With r2SCAN+D3(BJ), we obtain for Al1 Cl1 S1 (space group R3m, no. 160) (-0.8% uniaxial strain along [11-20]) a volume of 23 A^3/atom.

Calculations on InAlCl6 (space group C2) with r2SCAN+rVV10 yield a m_h* (harmonic average over directions) of 2.065 mₑ and a median ħω of optical transitions of 10.03 eV.

With DFT-PBEsol, we obtain for Cl4 I2 K2 Te1 (space group I4/m, no. 87) a heat of formation of -1.2 eV per atom.

With DFT-r2SCAN, we obtain for Hf3Nb3Pt2 (space group Pmm2) (-3% uniaxial strain along [010]) a cell parameter a of 5.250 angstrom, a cell parameter along the b axis of 5.171 angstrom, a c lattice constant of 5.293 angstrom, a density of 13.92 g/cm3, a mean distance to the closest neighbouring atom of 2.679 angstrom and a d_min(Nb–first shell) of 2.618 angstrom.

Calculations on Rh3 Ru5 (space group Im-3m, no. 229) with HISS yield a net magnetic moment μ of 2.1 Bohr magnetons per atom.

Calculations on Be2 Se3 Zn1 (space group Cc, no. 9) with PBEsol0 yield a calculated lowest direct band-gap energy E_dir of 4.413 eV.

With SCAN+rVV10, we obtain for Ba1 Fe1 La1 Mg2 (space group P4/mmm, no. 123) (P4/mmm order) a calculated band gap E_g of 0.0 eV.

With SevenNet-l3i5 (machine-learned potential), we obtain for Cu1 N2 Ni7 (space group P4/mmm, no. 123) (remark: without LO-TO splitting) a highest optical phonon frequency at Γ of 662 cm⁻¹.